DFT results

Q: What does r2SCAN give for AlGe$_{2}$In$_{2}$RhSc$_{3}$ in Amm2, No. 38?
A: The field gradient Vzz (Al) is -3.29 ×10²¹ V/m², the field gradient's asymmetry (Al) is 0.39, the quadrupole coupling size (Al) is 11.7 MHz, the highest NQR line (Al) is 3.41 MHz, the field gradient Vzz (Ge) is -6.99 ×10²¹ V/m² and the field gradient's asymmetry (Ge) is 0.34.